Simulation summary

Formula  System  Theory  Remark  Average ICOHP(H–Ag) (added H at fcc site, bound to 3 Ag) [eV]  Mean ICOBI bond order of the H–Ag bonds of an fcc-site H adatom bonded to 3 Ag
Ag(111) surface carrying 1.2 adsorbed hydrogen atoms per nm², with no termination before adsorption  0.86 nm² cell  r2SCAN+rVV10  from a provisional projection  -1.18  0.17